At the r2SCAN meta-GGA level, As substituting for Si at the Σ3 (112)[1-10] symmetric tilt grain boundary in diamond-cubic Si (substituting on the most compressed Si site, charge 0, one solute atom per 1.45 nm²) (remark: not checked against measurements; a carrier is delocalized, so it depends on the cell's size) shows an impurity segregation energy with respect to the substitutional position in bulk Si (negative = attractive) of -0.14 eV.